Simulation summary

HfPb₄Ge₅ in I4̄
functional: PBEsol
density of states within about 0.2 eV of the Fermi level: 0.155 states/eV per atom

MnNbP2 in P-3m1, at 3 GPa
functional: AM05
density of states within about 0.2 eV of the Fermi level: 0.559 states/eV per atom
mean Fermi velocity: 3.284 10⁵ m/s
spin polarisation near the Fermi level: -2.56 %
largest spin moment on one atom: 1.639 μB

Fe₂CoPt₃Ni₂ in Pmmm
functional: optB88-vdW
density of states within about 0.2 eV of the Fermi level: 0.683 states/eV per atom
spin polarisation near the Fermi level: -44.08 %
largest spin moment on one atom: 2.929 μB

IrCoAl₂ in P4/mmm, +3.6% axial strain in the [001] direction
functional: PBEsol
density of states within about 0.2 eV of the Fermi level: 0.359 states/eV per atom
mean Fermi velocity: 3.920 10⁵ m/s
spin polarisation near the Fermi level: 33.67 %
largest spin moment on one atom: 0.296 μB
energy relative to the unstrained cell: 11.59 meV/atom
uniaxial stress, positive in tension: 6.999 GPa

SbAs in R3m, under +4.5% shear between [112̄0] and [0001]
functional: PBEsol
density of states within about 0.2 eV of the Fermi level: 0.089 states/eV per atom
energy relative to the unstrained cell: 7.430 meV/atom
shear stress: 2.077 GPa

ZrZn₃ in I4/mmm, at the lattice parameters of ZrAl₃
functional: r²SCAN
density of states within about 0.2 eV of the Fermi level: 0.684 states/eV per atom

CdSnSTe in P4/mmm, at 4 GPa
functional: PBE
density of states within about 0.2 eV of the Fermi level: 0.176 states/eV per atom
mean Fermi velocity: 7.365 10⁵ m/s

TaMoS₄, two-dimensional structure, at the lattice parameters of TaMoSe₄
functional: r²SCAN+rVV10
density of states within about 0.2 eV of the Fermi level: 0.346 states/eV per atom

KCu₄Se₃ in P4/mmm
functional: PBEsol
density of states within about 0.2 eV of the Fermi level: 0.393 states/eV per atom

Li₂OsFeN₆ in R3̄
functional: PBE
density of states within about 0.2 eV of the Fermi level: 0.548 states/eV per atom
spin polarisation near the Fermi level: -43.37 %
largest spin moment on one atom: 1.295 μB

Mn₃Co₄ in R3̄m
functional: PBEsol
density of states within about 0.2 eV of the Fermi level: 1.570 states/eV per atom

NbWGe₂ in Pmmm, 3 GPa
functional: revPBE
density of states within about 0.2 eV of the Fermi level: 0.608 states/eV per atom
mean Fermi velocity: 6.005 10⁵ m/s